DFT results

Sr2TiS8O28 [P21/c] / r2SCAN / quadrupole coupling size (Ti): 19.4 MHz / highest NQR line (Ti): 4.16 MHz
ZrPdAgIn [F-43m] / r2SCAN / wavelength (dip in reflectance): 440 nm / reflectance (dip in reflectance): 36 %
Sc$_{2}$Ni$_{5}$AlB$_{2}$ [P4/mbm] / r2SCAN / field gradient Vzz (Sc): -2.22 ×10²¹ V/m² / field gradient's asymmetry (Sc): 0.10 / quadrupole coupling size (Sc): 11.8 MHz / highest NQR line (Sc): 2.52 MHz / field gradient Vzz (Al): 0.96 ×10²¹ V/m² / field gradient's asymmetry (Al): 0.00
PbLaPaO$_{2}$ [I4mm] / r2SCAN / net magnetic moment: 0.18 μB/atom
Ag$_{2}$Ga$_{2}$Se$_{3}$S [C2] / GW (G0W0@r2SCAN) / quasiparticle weight at valence top: 0.76 / quasiparticle weight at conduction bottom: 0.79
Na$_{2}$Ce(CO$_{3}$)(PO$_{4}$) [P2$_{1}$/m] / r2SCAN+U / magnetisation: 0.068 T
Rb$_{2}$MnSe$_{3}$ [Cmcm] / r2SCAN+rVV10 / net magnetic moment: 0.50 μB/atom
ScZrIn$_{2}$ [P4/mmm] / r2SCAN / formation energy: -0.49 eV/atom
Cs$_{2}$Ca$_{2}$P$_{6}$O$_{18}$·2H$_{2}$O [P2$_{1}$/c] / r2SCAN / shear modulus: 15.6 GPa / Young's modulus: 40.3 GPa / Poisson ratio: 0.29 / density: 2.88 g/cm³ / hydrostatic bulk modulus: 31.8 GPa / universal anisotropy index: 0.30
BaAg$_{8}$In$_{4}$ [I4/mmm] / r2SCAN / width of hyperbolic range: 0.00 eV / mean interband ε2 from 800 to 2500 nm: 35
Mg$_{2}$Pd$_{4}$Pt$_{3}$ [C2/m] / r2SCAN / formation energy: -0.46 eV/atom
BaSrAs$_{4}$ [Pm] / r2SCAN+rVV10 / reflectance (450 nm): 35 % / reflectance (550 nm): 34 % / reflectance (633 nm): 35 % / reflectance (650 nm): 36 %
FrSbCl$_{4}$ [C2/m] / r2SCAN+rVV10 / mean Bader basin volume (Fr): 40.9 Å³ / mean Bader basin volume (Sb): 20.7 Å³ / mean Bader basin volume (Cl): 31.1 Å³
KHg$_{2}$AlS$_{4}$ [I222] / r2SCAN+rVV10 / nearest neighbours (Al–S): 2.27 Å / nearest neighbours (Hg–S): 2.38 Å / nearest neighbours (K–S): 3.33 Å
Hf$_{5}$Sn$_{3}$ [P6$_{3}$/mcm] / r2SCAN / shear modulus: 53.9 GPa / Young's modulus: 141 GPa / Poisson ratio: 0.31 / density: 11.9 g/cm³ / hydrostatic bulk modulus: 121 GPa / universal anisotropy index: 0.55
TlAlSn$_{2}$F$_{8}$ [P-1] / r2SCAN / electrons per atom (filled shells, Tl 6s): 1.9 / band centre from the valence band top (filled shells, Tl 6s): -2.96 eV / electrons per atom (filled shells, Tl 6p): 0.4 / band centre from the valence band top (filled shells, Tl 6p): -3.68 eV / electrons per atom (filled shells, Al 3p): 0.5 / band centre from the valence band top (filled shells, Al 3p): -5.38 eV
ScPdZn4 [F-43m] / r2SCAN / permittivity at 633 nm (ε1): -12 / permittivity at 633 nm (ε2): 32
KAu2SbS4 [I222] / r2SCAN+rVV10 shifted to the HSE06 gap / refractive index at 589 nm (along a): 2.92 / refractive index at 589 nm (along b): 2.86 / refractive index at 589 nm (along c): 2.61
SrCrF$_{4}$ [I4/mcm] / r2SCAN+U / gap slope with pressure: 10.1 meV/GPa / calculated gap slope with log volume: -0.72 eV / calculated least direct gap slope with log volume: 0.20 eV / log moment slope with log volume: 0.03 / hydrostatic bulk modulus: 71.3 GPa
BaAg$_{2}$S$_{2}$ [I4$_{1}$/amd] / r2SCAN+rVV10 / electron density of states mass: 1.0 m_e / effective density of conduction states at 300 K: 2.5e+19 per cm³ / distance to the next conduction band: 0.00 eV / hole mass: 0.75 m_e / hole density of states mass: 1.5 m_e / effective density of valence states at 300 K: 4.7e+19 per cm³
Cr$_{2}$AsP [Pmmn] / r2SCAN / mean Bader basin volume (Cr): 10.4 Å³ / mean Bader basin volume (As): 21.7 Å³ / mean Bader basin volume (P): 19.8 Å³
ZrVO$_{4}$ [Cmmm] / r2SCAN+U / net magnetic moment: 0.00 μB/atom
CaPt4In6 [I-42m] / r2SCAN / calculated band gap with spin-orbit coupling: 0.00 eV
VFeB4 [P6/mmm] / r2SCAN / elastic constant (C11): 630 GPa / elastic constant (C12): 140 GPa / elastic constant (C13): 120 GPa / elastic constant (C33): 253 GPa / elastic constant (C44): 129 GPa